DFT results

Q: What does PET-MAD-S 1.6 (machine-learned potential) give for a Ge-for-Ga substitution (Ge$_\text{Ga}$) in trigonal BiGaO$_{6}$Te in P312, #149 (1 out of 6)?
A: The energy of substitution is 0.6 eV.

Q: What does DFT (PBEsol) give for Nb substituting for V in BaHfV2O8 in P-3m1 (1 in 6)?
A: The energy of substitution is -0.3 eV.